Simulation summary

At the optB88-vdW//r2SCAN+rVV10 level, the reaction MoO2Cl2 → MoO2Cl* + Cl* at a full inhibitor layer of hexafluoroacetylacetone (enol) (bound by Hhfac → C5HO2F6* + ½ H2; 2.8 per nm²) on TiN(100) (clean surface) (1.78 nm² cell) (remark: not checked against measurements; its electronic state is in doubt; the top may be a constrained point on the way into the layer) shows an apparent activation energy relative to the separated reactants of 0.81 eV and an inhibitor-induced shift in transition-state energy (inhibited minus uninhibited surface, each at its best site) of 4.29 eV. At the optB88-vdW//r2SCAN+rVV10 level, the reaction Hf(NMe2)4 → HfC8H24N4(H)* (in which the surface's O-H bond parts, with what it took from the surface in brackets; Hf(NMe2)4 = tetrakis(dimethylamido)hafnium) at a full inhibitor layer of butyl(dimethylamino)dimethylsilane (bound by SiMe2(nBu)(NMe2) + H* → SiC6H15* + C2H7N; 2.5 per nm²), less one molecule per cell, on amorphous HfO<sub>2</sub> film surface with an areal OH density of 6.7/nm² (1.19 nm² cell) (remark: not checked against measurements; one patch of a glass that a learned potential made) shows an apparent activation energy relative to the separated reactants of -0.72 eV, an activation energy E<sub>a</sub> referenced to the adsorbed state of 0.11 eV and a ΔE<sub>r</sub> for forming the adsorbed products from the non-interacting reactants of -1.83 eV. According to optB88-vdW//r2SCAN+rVV10, the reaction Hf(NMe2)4 → C8H23HfN4* + H* (by C-H scission; Hf(NMe2)4 = tetrakis(dimethylamido)hafnium) at a full inhibitor layer of (3-aminopropyl)triethoxysilane (bound by APTES → SiC7H18NO2* + C2H5O*; 1.3 per nm²) on W(110) (clean surface) (1.48 nm² cell) (remark: not checked against measurements; the reference layer relaxed to a lower form) has an apparent activation energy relative to the separated reactants of 1.04 eV and an inhibitor-induced shift in transition-state energy (inhibited minus uninhibited surface, each at its best site) of 3.96 eV. According to r2SCAN+rVV10, the reaction HfCp(NMe2)3 → Hf(C5H5)(NMe2)2* + NMe2* (HfCp(NMe2)3 = (cyclopentadienyl)tris(dimethylamido)hafnium) at a full inhibitor layer of 1-octanethiol (bound by OctSH → C8H17S* + ½ H2; 5.7 per nm²) on Ru(0001) (clean surface) (1.57 nm² cell) (remark: not checked against measurements; a structure isn't fully relaxed; a surface atom is drawn up, over an unknown barrier; from a constrained structure, not a true saddle; the inhibitors move aside, over an unknown barrier) has an apparent activation energy relative to the separated reactants of 7.88 eV, an activation energy E<sub>a</sub> referenced to the adsorbed state of 8.41 eV and an inhibitor-induced shift in transition-state energy (inhibited minus uninhibited surface, each at its best site) of 10.37 eV.